Computed values

an interstitial N2 molecule in amorphous In-Zn oxide (In:Zn = 1:5) (mean over sites beside voids) was studied in HISS + transition-state theory with r2SCAN prefactors (remark: a learned potential made the glass; not checked against measurements; a lower hop is often missed; one hop doesn't show how mobile it is), where its log10 rate of the lowest-barrier N₂ diffusion hop, in s⁻¹, charge state 0, T = 100 °C equals -8.4, its log10 rate of the lowest-barrier N₂ diffusion hop, in s⁻¹, charge state 0, T = 250 °C equals -2.2 and its log10 rate of the lowest-barrier N₂ diffusion hop, in s⁻¹, charge state 0, T = 400 °C equals 1.2.

Within HSE06 + transition-state theory with r2SCAN prefactors, a single N₂ molecule in an interstitial position in amorphous 3:1 In-Ga oxide (mean over sites beside voids) (remark: a learned potential made the glass; not checked against measurements; a lower hop is often missed; one hop doesn't show how mobile it is) is found to have a log10 rate of the lowest-barrier N₂ diffusion hop, in s⁻¹, charge state 0, T = 100 °C of -12.2, a log10 rate of the lowest-barrier N₂ diffusion hop, in s⁻¹, charge state 0, T = 250 °C of -5.1 and a log10 rate of the lowest-barrier N₂ diffusion hop, in s⁻¹, charge state 0, T = 400 °C of -1.2.

an O vacancy holding two H in amorphous In-Ga-Zn oxide (In:Ga:Zn = 1:1:4) (mean over sites) was studied in HISS + transition-state theory with r2SCAN prefactors (remark: a learned potential made the glass; not checked against measurements), where its log10 of the lowest-barrier hop rate per second, two H on metals → one H on metal + hydroxyl, charge 0, 100 °C equals -9.1, its log10 of the lowest-barrier hop rate per second, two H on metals → one H on metal + hydroxyl, charge 0, 250 °C equals -2.8 and its log10 of the lowest-barrier hop rate per second, two H on metals → one H on metal + hydroxyl, charge 0, 400 °C equals 0.7.

Cl interstitial in amorphous In-Zn-O (In:Zn = 1:3) (mean over sites) was studied in HISS + transition-state theory with r2SCAN prefactors (remark: a learned potential made the glass; not checked against measurements; a lower hop is often missed; one hop doesn't show how mobile it is), where its log10 of the Cl hopping rate in s⁻¹ over the lowest barrier, charge state -1, at 100 °C equals -5.7, its log10 of the Cl hopping rate in s⁻¹ over the lowest barrier, charge state -1, at 250 °C equals -0.4 and its log10 of the Cl hopping rate in s⁻¹ over the lowest barrier, charge state -1, at 400 °C equals 2.4.

interstitial F in amorphous InGaZnO4 (cooled at 3 K/ps) (mean over sites) was studied in HSE06 (relaxed in HSE06) + transition-state theory with r2SCAN prefactors (remark: a learned potential made the glass; not checked against measurements; a lower hop is often missed; one hop doesn't show how mobile it is), where its log10 of the F hopping rate in s⁻¹ over the lowest barrier, charge state -1, at 100 °C equals 0.1, its log10 of the F hopping rate in s⁻¹ over the lowest barrier, charge state -1, at 250 °C equals 3.8 and its log10 of the F hopping rate in s⁻¹ over the lowest barrier, charge state -1, at 400 °C equals 5.8.

H interstitial in amorphous In-Ga-O (In:Ga = 2:1) (mean over sites) was studied in HSE06 + transition-state theory with r2SCAN prefactors (remark: a learned potential made the glass; not checked against measurements; in r2SCAN it would probably ionise first at some sites; leaves out hops that are too fast for the theory, which lowers the mean), where its log10 of the hop rate (s⁻¹) for the lowest-barrier H jump between metal atoms, charge state -1, 400 °C equals 7.2.

H interstitial in amorphous Ga-Zn-O (Ga:Zn = 1:1) (mean over sites) was studied in r2SCAN + transition-state theory (remark: a learned potential made the glass; not checked against measurements), where its lg(k/s⁻¹) of the lowest-barrier H⁺ hop to a different O at 100 °C, charge state +1 equals 4.8.

Within DD-PBE0 + transition-state theory with r2SCAN prefactors, H interstitial in amorphous In-Ga-Zn-O (In:Ga:Zn = 2:1:3) (mean over sites) (remark: a learned potential made the glass; not checked against measurements; in r2SCAN it would probably ionise first at some sites) is found to have a log10 of the hop rate (s⁻¹) for the lowest-barrier H jump between metal atoms, charge state -1, 100 °C of 3.3.

O-vacancy defect in an a-Ga-Zn-O film composition of Ga:Zn = 2:1 (atomic) (mean over sites) was studied in HISS + transition-state theory with r2SCAN prefactors (remark: a learned potential made the glass; not checked against measurements), where its log10 of the vacancy hop rate (s⁻¹), lowest-barrier hop, charge state +2, 100 °C equals 1.5.

Within DD-PBE0 + transition-state theory with r2SCAN prefactors, an interstitial O2 molecule in amorphous In-Ga-Zn oxide (In:Ga:Zn = 4:1:1) (mean over sites beside voids) (remark: a learned potential made the glass; not checked against measurements; it may sooner change its charge at most sites; a lower hop is often missed; one hop doesn't show how mobile it is) is found to have a log10 rate of the lowest-barrier O₂ diffusion hop, in s⁻¹, charge state 0, T = 100 °C of -11.5, a log10 rate of the lowest-barrier O₂ diffusion hop, in s⁻¹, charge state 0, T = 250 °C of -4.7 and a log10 rate of the lowest-barrier O₂ diffusion hop, in s⁻¹, charge state 0, T = 400 °C of -1.0.

Within HISS + transition-state theory with r2SCAN prefactors, an O vacancy capturing one H in amorphous In-Sn-O (In:Sn = 1:1) (mean over sites) (remark: a learned potential made the glass; not checked against measurements) is found to have a log₁₀ Γ (Γ in s⁻¹), minimum-barrier hop from metal-bonded H to hydroxyl, charge +1, T = 100 °C of 0.2, a log₁₀ Γ (Γ in s⁻¹), minimum-barrier hop from metal-bonded H to hydroxyl, charge +1, T = 250 °C of 3.9 and a log₁₀ Γ (Γ in s⁻¹), minimum-barrier hop from metal-bonded H to hydroxyl, charge +1, T = 400 °C of 6.0.

Within HSE06 + transition-state theory with r2SCAN prefactors, interstitial O in amorphous In-Ga-Zn oxide (In:Ga:Zn = 5:1:6) (mean over sites) (remark: a learned potential made the glass; not checked against measurements; it may sooner change its charge at some sites; a lower hop is often missed) is found to have a log10 of the excess O²⁻ hopping rate in s⁻¹ over the lowest barrier, charge state -2, at 100 °C of 2.5, a log10 of the excess O²⁻ hopping rate in s⁻¹ over the lowest barrier, charge state -2, at 250 °C of 5.4 and a log10 of the excess O²⁻ hopping rate in s⁻¹ over the lowest barrier, charge state -2, at 400 °C of 7.1.